Ba2Ni9B6 (R-3c) by r2SCAN -> reflectivity at 450 nm 45 %, reflectivity at 550 nm 48 %, reflectivity at 633 nm 51 %, reflectivity at 650 nm 52 %
PaInPb2 (P4/mmm) by r2SCAN -> density of states at the Fermi energy including spin-orbit interaction 0.65 per eV per atom
actinium bromide (P63/m) by r2SCAN+rVV10 -> m*_DOS (electrons) 0.75 m₀, effective density of states for electrons at T = 300 K 1.6e+19 cm⁻³, energy of the next conduction band above the lowest one 0.54 eV, effective mass of holes 2.2 m₀, hole DOS mass mdh 6.2 m₀, effective density of states in the valence band at 300 K 3.9e+20 cm⁻³
Hf3Zr3Al2 (R32) by r2SCAN -> C11 179 GPa, C12 64.4 GPa, C13 72.7 GPa, C33 172 GPa, C44 65.6 GPa, C14 11.0 GPa